With r2SCAN+rVV10, we obtain for one S atom on free-standing monolayer h-BN, six-atom hole of one ring (remark: barely checked against measurements) an adsorption energy E$_{ads}$ at the most favourable site (referenced to the free atom, positive means bound) of 5.90 eV and a deepest-site energy referenced to an adatom on the defect-free sheet of -5.16 eV.
Calculations on the F-O pair (F off-centre on a vacant Ir site and O off-centre on a vacant Ir site) in Ir (Fm-3m) (108-site supercell, 2.22 Å apart, on lattice sites 2.72 Å apart, sharing no host neighbours, F beside 3 Ir, O beside 2 Ir) with RPBE on rescaled r2SCAN geometries (remark: the same calculation in r2SCAN missed its lab check on indium's pairs in Cu and Ag; may include binding to the vacancies beside the guests; the interaction reaches far, so further shells and periodic images may matter) yield a binding energy (positive for attraction) of 0.620 eV.
With rev-vdW-DF2 on r2SCAN+rVV10 geometries, we obtain for one Sr atom on free-standing monolayer 1H-MoSe2 with two Se vacancies, one in each face and as close as they can be (remark: the same calculation in r2SCAN+rVV10 missed its lab check) an E$_{ads}$ at the most favorable site, referenced to the isolated atom, positive for binding of 3.14 eV, a saddle-point energy for permeation relative to the free atom of 1.35 eV, an energy relative to an adatom on the pristine sheet at its deepest site of -2.14 eV and an energy change from an adatom on the pristine sheet to the transition state for crossing the sheet of 2.35 eV.
With RPBE on rescaled r2SCAN geometries, we obtain for the N_i–S_Mo defect pair in Mo (Im$\bar{3}$m, No. 229) (periodic simulation cell of 108 sites) (remark: not checked against measurements; the interaction reaches far, so further shells and periodic images may matter) an E$_{b}$ of the most stable configuration found (E$_{b}$ > 0 for attraction) of 1.001 eV.
With PBEsol on rescaled r2SCAN geometries, we obtain for a pair of substitutional manganese (replacing copper) and interstitial oxygen atoms in Cu (Fm$\bar{3}$m, No. 225) (supercell of 108 sites, pair distance 1.90 Å, 4 shared host neighbours, O with 5 neighbouring Cu) (remark: not checked against measurements) a binding energy (positive for attraction) of 0.531 eV.
With RPBE on rescaled r2SCAN geometries, we obtain for the B-H pair (interstitial B and interstitial H) in Ru (P63/mmc) (96-site supercell, 3.49 Å apart, sharing 1 host neighbour, B beside 6 Ru, H beside 6 Ru) (remark: not checked against measurements) a binding energy (positive for attraction) of -0.028 eV.
With r2SCAN+rVV10, we obtain for one O atom on suspended graphene with a hexavacancy whose 6 rim carbons are each passivated by one F (remark: barely checked against measurements) an adsorption energy E$_{ads}$ at the most favourable site (referenced to the free atom, positive means bound) of 2.69 eV, a deepest-site energy with respect to half an O$_{2}$ molecule of 0.12 eV and a deepest-site energy referenced to an adatom on the defect-free sheet of -0.89 eV.
With RPBE-D3(0) on r2SCAN+rVV10 geometries, we obtain for one P atom on free-standing monolayer 1H-WSe$_{2}$ with a double Se vacancy spanning both faces at minimum separation (remark: barely checked against measurements) an adsorption energy E$_{ads}$ at the most favourable site (referenced to the free atom, positive means bound) of 4.32 eV and a deepest-site energy referenced to an adatom on the defect-free sheet of -3.78 eV.
Calculations on one Sc atom on free-standing monolayer 1H-MoTe2 with two Te vacancies, one in each face and as close as they can be with HSE06+rVV10 on r2SCAN+rVV10 geometries (remark: the same calculation in r2SCAN+rVV10 missed its lab check; at its deepest site the atom has taken the place of one Mo, which it pushed off) yield an E$_{ads}$ at the most favorable site, referenced to the isolated atom, positive for binding of 5.44 eV and an energy relative to an adatom on the pristine sheet at its deepest site of -3.86 eV.
Calculations on a lone N atom on free-standing graphene with a 90°-rotated C-C bond (Stone-Wales defect) with r2SCAN+rVV10 (remark: barely checked against measurements) yield an adsorption energy E$_{ads}$ at the most favourable site (referenced to the free atom, positive means bound) of 3.52 eV.
With r2SCAN+rVV10 on rev-vdW-DF2 geometries, we obtain for single Sr atom on freestanding monolayer 1H-TaS$_{2}$ with an O_S substitutional defect in the upper face (remark: this method missed its lab check; noisy, as this method makes the sheet falsely magnetic) an E$_{ads}$ at the most favorable site, referenced to the isolated atom, positive for binding of 5.79 eV, a saddle-point energy for permeation relative to the free atom of -1.43 eV, an energy relative to an adatom on the pristine sheet at its deepest site of -0.79 eV and an energy change from an adatom on the pristine sheet to the transition state for crossing the sheet of 3.56 eV.
Calculations on single Y atom on free-standing monolayer 1H-MoTe$_{2}$ with a single Mo vacancy with rev-vdW-DF2 on r2SCAN+rVV10 geometries (remark: the same calculation in r2SCAN+rVV10 missed its lab check) yield an E$_{ads}$ at the most favorable site, referenced to the isolated atom, positive for binding of 8.43 eV, a saddle-point energy for permeation relative to the free atom of -3.90 eV, an energy relative to an adatom on the pristine sheet at its deepest site of -6.55 eV and an energy change from an adatom on the pristine sheet to the transition state for crossing the sheet of -2.02 eV.
Calculations on one O atom on free-standing monolayer h-BN with a four-atom hole (one B and its three neighbours) with HSE06-D3(BJ) on r2SCAN+rVV10 geometries (remark: barely checked against measurements) yield an adsorption energy E$_{ads}$ at the most favourable site (referenced to the free atom, positive means bound) of 9.28 eV, a deepest-site energy with respect to half an O$_{2}$ molecule of -6.60 eV and a deepest-site energy referenced to an adatom on the defect-free sheet of -7.88 eV.
With PBEsol on rescaled r2SCAN geometries, we obtain for the Ti-N pair (Ti on Al's site and interstitial N) in RuAl (Pm-3m) (CsCl type structure, 108-site supercell) (remark: not checked against measurements) an E$_{b}$ of the most stable configuration found (E$_{b}$ > 0 for attraction) of 0.447 eV.
With r²SCAN, we obtain for a pair of substitutional manganese (replacing copper) and interstitial oxygen atoms in CuAl$_{2}$ (I4/mcm, No. 140) (θ structure, 96-site cell, d = 3.84 Å, 1 host atom neighbouring both, O with 4 Al neighbours) (remark: not checked against measurements; the functionals find different magnetic states) a binding energy (positive for attraction) of 0.076 eV.
With HSE06-D3(BJ) on r2SCAN+rVV10 geometries, we obtain for one P atom on free-standing 1H-MoS$_{2}$ monolayer containing one O_S substitution in the upper S sublayer (remark: barely checked against measurements; a lower state that displaces an atom of the sheet isn't counted) an adsorption energy E$_{ads}$ at the most favourable site (referenced to the free atom, positive means bound) of 1.38 eV and a deepest-site energy referenced to an adatom on the defect-free sheet of -0.51 eV.
With r²SCAN, we obtain for a pair of carbon and hydrogen interstitials in Co (Fm$\bar{3}$m, No. 225) (supercell of 108 sites, pair distance 3.56 Å, 1 shared host neighbour, C with 6 and H with 6 neighbouring Co) (remark: not checked against measurements; r2SCAN overstates cobalt's moment) a binding energy (positive for attraction) of 0.077 eV.
With HSE06+rVV10 on r2SCAN+rVV10 geometries, we obtain for one Sr atom on free-standing graphene with a divacancy whose 4 rim atoms are replaced by N and O in turn (remark: the same calculation in r2SCAN+rVV10 missed its lab check) an E$_{ads}$ at the most favorable site, referenced to the isolated atom, positive for binding of 3.78 eV, a saddle-point energy for permeation relative to the free atom of -1.69 eV, an energy relative to an adatom on the pristine sheet at its deepest site of -2.77 eV and an energy change from an adatom on the pristine sheet to the transition state for crossing the sheet of -0.67 eV.
With PBEsol on rescaled r2SCAN geometries, we obtain for the defect pair of interstitial nitrogen and off-center fluorine substituting for aluminum in Al (Fm$\bar{3}$m, No. 225) (supercell of 108 sites, pair distance 2.74 Å, 1 shared host neighbour, F with 3 and N with 4 neighbouring Al) (remark: not checked against measurements; may include binding to the vacancy beside F; the interaction reaches far, so further shells and periodic images may matter) a binding energy (positive for attraction) of 0.277 eV.
With RPBE on r2SCAN+rVV10 geometries, we obtain for isolated Sr atom on substrate-free 1T-HfS$_{2}$ single layer with a cross-layer S vacancy pair on nearest-neighbour top and bottom sites (remark: the same calculation in r2SCAN+rVV10 missed its lab check) an E$_{ads}$ at the most favorable site, referenced to the isolated atom, positive for binding of 2.59 eV, a saddle-point energy for permeation relative to the free atom of -0.68 eV, an energy relative to an adatom on the pristine sheet at its deepest site of 0.31 eV and an energy change from an adatom on the pristine sheet to the transition state for crossing the sheet of 2.23 eV.
Calculations on Pb single atom + V_Se(top) in free-standing InSe monolayer with RPBE on r2SCAN+rVV10 geometries (remark: the same calculation in r2SCAN+rVV10 missed its lab check) yield an E$_{ads}$ at the most favorable site, referenced to the isolated atom, positive for binding of 1.64 eV, a saddle-point energy for permeation relative to the free atom of -0.16 eV, an energy relative to an adatom on the pristine sheet at its deepest site of -0.80 eV and an energy change from an adatom on the pristine sheet to the transition state for crossing the sheet of 0.68 eV.
Calculations on a pair of substitutional titanium (replacing rhodium) and interstitial carbon atoms in Rh (Fm$\bar{3}$m, No. 225) (supercell of 108 sites, pair distance 3.36 Å, 3 shared host neighbours, C with 6 neighbouring Rh) with RPBE on rescaled r2SCAN geometries (remark: not checked against measurements) yield a binding energy (positive for attraction) of 0.092 eV.
Calculations on a single Br atom on a freestanding 1H-MoS$_{2}$ monolayer with one S vacancy in the top surface with rev-vdW-DF2 on r2SCAN+rVV10 geometries (remark: barely checked against measurements) yield an adsorption energy E$_{ads}$ at the most favourable site (referenced to the free atom, positive means bound) of 2.64 eV, a deepest-site energy with respect to half a Br$_{2}$ molecule of -1.41 eV and a deepest-site energy referenced to an adatom on the defect-free sheet of -1.81 eV.
With HSE06+rVV10 on r2SCAN+rVV10 geometries, we obtain for single Ga atom on freestanding monolayer 1H-WS$_{2}$ with an O_S substitutional defect in the upper face (remark: the same calculation in r2SCAN+rVV10 missed its lab check) an E$_{ads}$ at the most favorable site, referenced to the isolated atom, positive for binding of 1.38 eV, a saddle-point energy for permeation relative to the free atom of 4.36 eV, an energy relative to an adatom on the pristine sheet at its deepest site of -0.38 eV and an energy change from an adatom on the pristine sheet to the transition state for crossing the sheet of 5.36 eV.